ZrHfO4 in No. 7, Va(O)–Sc(Hf) complex, polar orthorhombic phase, Hf and Zr in alternate (001) planes, charge +2, spin 1/2, on the O site with 2 Hf and 1 Zr at a mean 2.11 Å, about C1 symmetry, nucleus: Zr with 7 O at 2.09 to 2.22 Å, 2.17 Å from the atom with the most spin
functional: DD-PBE0 on HSE06 geometries
remark: the isotropic part is numerically unsure by about 3 MHz; the isotropic part lacks core polarization
isotropic ⁹¹Zr hyperfine coupling a: 11.9 MHz

h-BN in No. 194, Si(B)–O(N) complex, at the measured lattice, charge -1, spin 1/2, about C1 symmetry, nucleus: B with 3 N at 1.43 to 1.46 Å, 2.98 Å from the atom with the most spin
functional: r²SCAN on HSE06 geometries
remark: this charge is never the stable one
quadrupole coupling eQVzz/h of ¹¹B: 3.64 MHz
net spin on the atom (in its Voronoi cell): 0.048 electrons

Si-O bond breaking in SiH(CH3)2-OSiH3 by water attack in aqueous solution, as a cluster model of a silylated oxide or low-k film, direct pathway with no adduct intermediate, in pure water, 3 extra water molecules treated explicitly
functional: r²SCAN-D4/SMD//B3LYP-D4
remark: this method missed its lab check
Gibbs energy of the reactant complex relative to the separated reactants (25 °C): 21.0 kJ/mol
Gibbs energy of the transition state relative to the separated reactants (Si-O forms, Si-O breaks and 4 H transfers, 25 °C): 106.6 kJ/mol
Gibbs energy of the product complex relative to the separated reactants (25 °C): 25.0 kJ/mol

rutile TiO2 codoped with 3 Sb_Ti and 1 Li_Ti per 16 f.u., lowest-energy configuration found, relaxed to zero stress, space group C2, ideal rutile axes with a ≤ b, single domain at 0 K and constant strain
functional: DFT-LDA
remark: the same calculation in r2SCAN+rVV10 missed its lab check; the rutile cell can't hold a distortion that may lower it; functionals disagree over twofold along one direction; undoped rutile TiO2 comes out much too soft
mean static permittivity: 89.2
static permittivity along a: 86.5
static permittivity along b: 96.9
static permittivity along c: 84.2

Ag_n cluster (n = 5) on silylated α-cristobalite SiO2(101) (OSiMe3 coverage 2.4 nm⁻², OH coverage 2.4 nm⁻²), lowest-energy isomer identified, without surface reaction
functional: r²SCAN+rVV10
remark: this method missed its lab check; an atom lies within the surface; may include a change of the surface itself; the program warned about an electronic state; the flat form isn't level
binding energy per atom against isolated adatoms (positive if bound): 1.22 eV
energy to detach one atom as an isolated adatom: 1.43 eV

α-Al2O3 in No. 167, Y(Al)–F(O) complex, charge-state-specific ground-state geometry
functional: HSE06 hybrid DFT
remark: not checked against measurements
change in formation energy at a hydrostatic volume change of -1.5% (charge +1, Fermi level at the valence band top): 344 meV
change in formation energy at a hydrostatic volume change of +1.5% (charge +1, Fermi level at the valence band top): -339 meV
change in formation energy at -2% biaxial strain in the (001) plane (charge +1, Fermi level at the valence band top): 984 meV
change in formation energy at +2% biaxial strain in the (001) plane (charge +1, Fermi level at the valence band top): -740 meV
change in formation energy at -1% strain under uniaxial stress along [100] in the most favourable orientation (charge +1, Fermi level at the valence band top): 152 meV
change in formation energy at +1% strain under uniaxial stress along [100] in the most favourable orientation (charge +1, Fermi level at the valence band top): -150 meV

AlN(10-10) with Al–F and N–H capping, one per top atom, after 3.2 N per nm² have each given way to 3 F, removal of one surface atom as AlF3(g), 0.93 nm² slab cell
functional: RPBE//r²SCAN+rVV10
remark: not checked against measurements; a rebuilt layer, which a real surface needn't reach; an upper bound
removal energy (at the easiest site found, with any ligands taken from the surface): 1.05 eV

an O dangling bond (backed by one Si) with added F near the interface of SiO2 on Si0.75Ge0.25(001) strained to Si, 5.4 Å into the amorphous SiO2 from interface 1
functional: HISS
remark: one site in one model; the site was built around H, so may be tight; a lower structure may be missing; the passivant doesn't stay bonded at the defect; the defect moves or rebonds away from this site; not checked against measurements
passivation reaction energy (negative if exothermic) exchanging atoms with F2 molecules (Fermi level at mid-gap of Si0.75Ge0.25): -1.71 eV
passivation reaction energy (negative if exothermic) from HF, releasing 1/2 H2 (Fermi level at mid-gap of Si0.75Ge0.25): 1.33 eV

amorphous In-Zn-O with In:Zn = 5:1, O atom (of a hydroxyl; neighbours In at 2.28 Å (which has 6 O), In at 2.29 Å (6 O), In at 2.45 Å (6 O); H at 0.996 Å; 1.0 Å from the defect) at interstitial H (charge -1; as a hydroxyl; nearest metals In at 2.6 Å, In at 2.8 Å, In at 2.8 Å, In at 2.8 Å and In at 2.8 Å)
functional: r2SCAN meta-GGA
remark: not checked against measurements; a learned potential made the glass; it may ionize in a larger cell; metals trap two of the electrons, and in HSE06 such forms are almost never as stable as charge +1; includes a lasting rearrangement of the glass; without the cell's charged background, about 0.2 eV higher per unit of positive charge; with the core hole its sign may differ
initial-state O 1s binding-energy shift (relative to its element's mean in the defect-free film): 0.68 eV
initial-state O 1s binding-energy shift (relative to the same atom without the defect): 1.09 eV

C_O-H complex near the a-Al2O3/a-InGa3Zn2O8 interface, d_int = 5.9 Å (in a-InGa3Zn2O8, from interface #1)
functional: HSE06 hybrid DFT
remark: one site in one model; a metastable level; the passivant doesn't stay bonded at the defect; includes a wider rearrangement of the stack; this method missed its lab check
transition level above valence band of amorphous InGa3Zn2O8 (+4/+3): 1.14 eV

Si2H6 adsorbed on a Ni/Si-terminated NiSi(111) slab already carrying 1.9 dmap per nm², 1.54 nm² cell, dmap: 1-dimethylamino-2-propoxide
functional: RPBE//rev-vdW-DF2
remark: the layer has a lower arrangement that the search missed; a rough estimate, and no saddle
energy to press the molecule through the layer, relative to the gas: 1.82 eV

layered hexagonal (held flat) AlN with Sr on 8.33% of the cation sites and Si on 8.33% of the cation sites, stress-free, one quasi-random Al40Sr4Si4N48 cell
functional: HSE06 on r²SCAN+rVV10 geometries
remark: not checked against measurements
energy relative to the wurtzite phase: 312.7 meV per formula unit

amorphous Ga-Zn-O with Ga:Zn = 1:2, Ga atom (bonded to 5 O; 3.10 Å from the defect) at an O vacancy (charge 0; the missing O was bonded to 3 Ga and 1 Zn; nearest metals Ga at 1.6 Å, Ga at 1.7 Å, Ga at 2.1 Å, Zn at 2.4 Å and Ga at 3.1 Å)
functional: HSE06 on r²SCAN geometries
remark: such values missed their lab check; a learned potential made the glass; the sign means little, as η is near 1
quadrupole coupling C_Q of ⁷¹Ga: -11.6 MHz

hafnon (HfSiO4), Si(Hf)–Al(Si) complex, charge 0, spin 1/2, about C1 symmetry, nucleus: O with 1 Si at 1.63 Å and 2 Hf at 2.13 to 2.24 Å, 4.92 Å from the atom with the most spin
functional: PBEsol on HSE06 geometries
remark: a lower, rearranged state exists
isotropic ¹⁷O hyperfine coupling a: -3.25 MHz
axial ¹⁷O hyperfine coupling b (A∥ = a + 2b): -4.58 MHz
net spin on the atom (in its Voronoi cell): 0.028 electrons

ZrSi2 in Cmcm, Rh migration by the vacancy mechanism, on Si's site, paired with a vacancy of Si, axes c < a < b
functional: r2SCAN meta-GGA
Bader charge of Rh (in the lowest state): -0.92 e
magnetic moment of Rh (in the lowest state): 0 μB
relaxation volume (in the lowest state): -3.7 Å³
shortest Rh-Si distance (in the lowest state): 2.52 Å
shortest Rh-Zr distance (in the lowest state): 2.84 Å

gas-phase ion-pair formation e⁻ + WOCl4(thf) → WOCl3(thf)⁺ + Cl⁻ + e⁻, thf: tetrahydrofuran
functional: ωB97M-V//ωB97X-D3(BJ)
remark: not checked against measurements
thermochemical threshold energy at 0 K: 6.44 eV

atomic chlorine (one atom) on free-standing perfect graphene, at the transition state for permeation
functional: rev-vdW-DF2 on r²SCAN+rVV10 geometries
remark: bonds of the sheet break open
net spin moment: 1 μB

an antiparallel bilayer of GeI2 sliding from AbC AcB to AbC BaC stacking, sites lettered from the bottom, anions in capitals
functional: optB86b-vdW
remark: not checked against measurements; sensitive to the choice of valence shells
energy of a shear domain wall (Frenkel-Kontorova model): 0.429 eV/nm
energy of a tensile domain wall (Frenkel-Kontorova model): 0.699 eV/nm
width of a tensile domain wall (Frenkel-Kontorova model): 4.69 nm

gaseous silicon difluoride (SiF2), Si atom (bonded to 2 F), isolated gas-phase molecule
functional: all-electron r²SCAN ΔSCF on r²SCAN+rVV10 geometries
core-level Si 2p3/2 binding-energy shift (relative to Si bonded to 4 H in gaseous SiH4): 2.80 eV

H-passivated InN(0001), reaction AlCH3(g) → AlCH3* (adsorption of a growth species), H on 3 of every 4 surface atoms, 1.30 nm² slab cell
functional: HSE06-D3(BJ)//r²SCAN+rVV10
remark: not checked against measurements
adsorption energy (negative if bound): -3.16 eV

HF2⁻-mediated Hf–O bond cleavage in Hf(OH)3–OTi(OH)3 in water, a cluster model of doped or mixed HfO2, extra explicit waters: 3, etchant: 1 M, path: new group binds to the metal first
functional: ωB97M-V/SMD//B3LYP-D4
remark: this method missed its lab check; includes the metal's uptake of water; the metal may hold too few waters; forms with a further bridge, which can be much lower, were left out
Gibbs energy of the reactant complex relative to the separated reactants (25 °C): -60.8 kJ/mol
Gibbs energy of the first transition state relative to the separated reactants (Hf-F forms, 25 °C): -21.4 kJ/mol
Gibbs energy of the second transition state relative to the separated reactants (Hf-F forms, 25 °C): -64.7 kJ/mol
Gibbs energy of the third transition state relative to the separated reactants (2 H transfers, 25 °C): -79.7 kJ/mol

an N dangling bond (backed by two Si) with added H near the interface of SiO2 on Si3N4 (model 2), 1.6 Å into the amorphous Si3N4 from interface 2
functional: HSE06 hybrid DFT
remark: one site in one model
net spin moment (charge state 0): 0.00 μB

α-AlF3(01-12) at the pentacoordinated surface site, ligand transfer F* + HBr → Br* + HF, which hands Br to a top Al atom (originally bonded to 5 F), 1.92 nm² slab cell
functional: RPBE//r²SCAN+rVV10
remark: r2SCAN+rVV10 missed its lab check on barriers; no saddle was found; the ligand ends on another atom
activation barrier (from the adsorbed state): 0.74 eV

amorphous-phase Hf2Si2O5N2, reaction Hf-O + HBr → Hf-Br + H-O of one molecule with one Hf-O bond, at one 2.05 Å bond picked for a low transition state, with the attacked Hf bonded to 4 O and 1 N, and the leaving O to 1 Si and 1 Hf at an angle of 139° to the bond
functional: r²SCAN+rVV10
remark: this method missed its lab check on reaction energies; a learned potential made the glass; other bonds change too; the search is unsure in glasses with a metal; the molecule splits at another bond first; the attacked bond doesn't fully break
free energy of reaction (each gas at 1 bar, 25 °C): -0.69 eV
free energy of reaction (each gas at 1 bar, 400 °C): -0.12 eV
free energy of reaction (each gas at 1 bar, 900 °C): 0.60 eV

beta-Si3N4, Ag(Si) center, charge -1, spin 1, about Cs symmetry, nucleus: Ag with 4 N at 2.02 to 2.08 Å, part of the defect and with the most spin
functional: HSE06 hybrid DFT
net spin on the atom (in its Voronoi cell): 0.634 electrons
net s spin on the atom (in its PAW sphere): -0.007 electrons
net p spin on the atom (in its PAW sphere): 0.027 electrons
net d spin on the atom (in its PAW sphere): 0.565 electrons
net f spin on the atom (in its PAW sphere): 0.002 electrons

extra Ge atom in porous organosilicate glass (SiCOH) with two methyl groups to three Si, charge q = +1, E_F − E_VBM = E_g/2, mean of the per-cell minimum-energy sites
functional: r²SCAN+rVV10 on r²SCAN geometries
remark: not checked against measurements; the glass is a bond-switching model
solution energy (against bulk Ge): 3.21 eV
solution energy (against a free Ge atom): -0.85 eV

wurtzite GaN, Zn(Ga)–Mn(Ga) complex, charge 0, spin 3/2, about Cs symmetry, nucleus: Ga with 4 N at 1.93 to 1.97 Å, 3.17 Å from the atom with the most spin, mean of 2 alike
functional: r²SCAN on HSE06 geometries
remark: the isotropic part lacks core polarization; in a test radical the isotropic part was over 25% off the all-electron value
isotropic ⁶⁹Ga hyperfine coupling a: 36.5 MHz
axial ⁶⁹Ga hyperfine coupling b (A∥ = a + 2b): 2.10 MHz

rock-salt MgO, Li(Mg) center, spin state with total moment 1 μB for defect charge 0 and 0 μB for defect charge -1
functional: HISS
remark: from an extrapolated curve; such barriers missed their lab check, and real ones can be far lower
classical capture barrier from the configuration-coordinate curves (hole capture at charge -1): 0.04 eV
Marcus capture barrier (hole capture at charge -1): 0.06 eV

the reaction SiH4* → SiH3* + H* on Si-terminated TaSi2(10-12) precovered with 7.9 CH3 per nm², 1.53 nm² cell
functional: harmonic transition-state theory on optB88-vdW//rev-vdW-DF2
remark: the same calculation in rev-vdW-DF2 missed its lab check on clean surfaces' barriers; the layer has a lower arrangement that the search missed; the surface itself rearranges; the layer rearranges into a higher form than its reference, and a lower one may exist; any barrier to entering the layer is left out
log10 of the reaction probability per collision from the gas (300 °C, if the layer doesn't block it): -0.1

amorphous InGaZnO4 with a low mass density of 5.24 g cm⁻³, Ga atom (with a share of the trapped electrons; neighbours O at 1.87, 1.89 and 1.92 Å; nearest metal Zn at 2.35 Å; 3.46 Å from the defect) at interstitial H (charge -1; as a hydroxyl; nearest metals Zn at 2.6 Å, In at 2.7 Å, Ga at 3.4 Å, Ga at 3.5 Å and Zn at 3.6 Å)
functional: LAK on r²SCAN geometries
remark: such values missed their lab check; a learned potential made the glass; metals trap two of the electrons, and in HSE06 such forms are almost never as stable as charge +1; includes a lasting rearrangement of the glass; the sign means little, as η is near 1
quadrupole coupling C_Q of ⁷¹Ga: -25.7 MHz
field-gradient asymmetry η: 0.94

O vacancy near the amorphous Y2O3/amorphous SiO2 interface, mixed Si/Y coordination (1 Si, 3 Y), 0.7 Å inside a-Y2O3 from interface 1
functional: TASK
remark: one site in one model; a nearby site is lower; a lower state of another sort isn't counted; the same calculation in HSE06 missed its lab check
transition level above valence band of amorphous Y2O3 (+1/0): 1.87 eV

aqueous-phase Si–N bond breaking by HF in silicon nitride modeled by the Si(NH2)3-NH2 cluster, 4 additional explicit water molecules, 1 M etchant, associative mechanism
functional: ωB97M-V/C-PCM//B3LYP-D4
remark: this method missed its lab check; ωB97M-V's Si-N barriers are far below those from measured etch rates
Gibbs energy barrier at 25 °C (largest rise from the reactants or any minimum reached first): 23.1 kJ/mol
log10 of the Eyring rate per bond in s⁻¹ (25 °C, 1 mol/L of etchant): 8.7